First-principles data

a free-standing (101) film of 8 cation layers cut from polar orthorhombic (Pca21) Hf0.5Zr0.5O2, polar axis c, Hf and Zr in alternate planes, with 1 × (Cl⁻ added on the positive face and H⁺ added on the negative face) per 37 Å² cell by r²SCAN+rVV10 (remark: not checked against measurements; the bare film is only metastable; sensitive to the arrangement of H) -> IP − IP_bare (each from the bulk valence band edge and averaged over both faces) 0.11 eV